OsMnLaO6 [No. 149] by r²SCAN → net magnetization 0.00 μB/atom
V7K4O16 [No. 8] by r2SCAN+U (remark: the magnetic order is undecided) → net magnetization 0.11 μB/atom
GaAl3As4 [P-4m2] by r2SCAN+rVV10 → net magnetization 0.00 μB/atom
FeCs3O3 [No. 11] by r2SCAN+rVV10 (remark: the magnetic order is undecided) → net magnetization 0.43 μB/atom
half-Heusler MnCoTe by r²SCAN → net magnetization 1.33 μB/atom
SiAs2O4F2 [No. 1] by GGA-PBE → net magnetization 0.00 μB/atom
WOs2 [Cmcm] by GGA-PBE → net magnetization 0.00 μB/atom
Co3Mn3LiP4 [No. 187] by r²SCAN → net magnetization 0.00 μB/atom